Computed values

* bare amorphous Al2O3, O atom (in C5H7O2; bonded to C, and to Al of the surface; one of 2 alike) of reacted acetylacetone (enol) (split into C5H7O2 (on Al) and H (on O)), coverage 0.90 per nm²: HSE06 ΔSCF on r²SCAN+rVV10 geometries (remark: one small patch, and a learned potential made the glass; other products may be lower) core-level O 1s binding energy (from the vacuum level of the adsorbate-free surface, calibrated to one measured line) 538.24 eV, core-level O 1s binding-energy shift (relative to the substrate's own line) 1.41 eV